Calculated properties

PET-OMAD-S (machine-learned potential) predicts that lithium replacing palladium in La2PdAgSb4 (No. 115) (1 in 4) has a ΔE_sub of -0.07 eV. r2SCAN+SOC gives niobium replacing zirconium in Zr2N2Te (No. 164) (1 in 12) (remark: doubtful: it includes the strain energy of another functional's geometry) a ΔE_sub of 2.14 eV. rev-vdW-DF2 predicts that lithium replacing copper (6-fold site) in Ni3Cu3S8 (No. 166) (1 in 6) (remark: doubtful: it includes the strain energy of another functional's geometry) has a ΔE_sub of -0.90 eV. r2SCAN+rVV10 gives silicon replacing gallium in Pt3GaO8 (No. 166) (1 in 4) a ΔE_sub of -3.31 eV. DFT (PBEsol) predicts that cadmium replacing copper in CuAlSe2 (No. 84) (1 in 8) has a ΔE_sub of 0.52 eV. PET-OMat-S (machine-learned potential) predicts that iron replacing platinum (next to 3 Hf, 1 In and 8 Pt) in HfPt4In (No. 11) (1 in 16) has a ΔE_sub of 1.08 eV. r2SCAN meta-GGA predicts that indium replacing titanium (site 2 of 2) in Sr2Ti3O8 (No. 12) (1 in 6) has a ΔE_sub of 7.10 eV. r2SCAN meta-GGA predicts that tellurium replacing antimony (site 1 of 3) in Al8P2As3Sb3 (No. 8) (1 in 12) (remark: doubtful) has a ΔE_sub of 0.33 eV. BLYP+D3 predicts that lutetium replacing barium in BaZnP2O7 (No. 2) (1 in 4) (remark: doubtful: it includes the strain energy of another functional's geometry) has a ΔE_sub of 2.81 eV. HSE06 hybrid DFT predicts that sulfur replacing oxygen in Ca4PdO6 (No. 167) (1 in 24) has a ΔE_sub of 2.67 eV. r2SCAN meta-GGA predicts that Cd substituting for Al (13-fold site) in Ti6Ir7Al16 (Fm-3m) (1 in 16) has a ΔE_sub of 1.90 eV. DFT-LDA predicts that Ge substituting for In in MgIn2SnAs4 (I-42m) (1 in 10) (remark: doubtful: it includes the strain energy of another functional's geometry) has a ΔE_sub of 1.08 eV.